At the rev-vdW-DF2 level, an ordered monolayer of the alkyne C20H38 (R-C≡CH → RCC* + ½ H2, R = octadecyl) on clean iridium (111) surface (4.49 × 10¹⁴ molecules/cm², 2 per cell) (remark: not checked against measurements) shows a work function of the bare surface of 5.79 eV.